Compound, Symmetry, Method, Result
CdO, P42/mnm, DFT-r2SCAN, shortest Cd–O distance 2.16 Å
MoPa₂CaO₈, #65, DFT-r2SCAN, Bader volume averaged over Ca sites 12.0 Å³; Bader volume averaged over Pa sites 16.1 Å³; Bader volume averaged over Mo sites 10.9 Å³; Bader volume averaged over O sites 14.5 Å³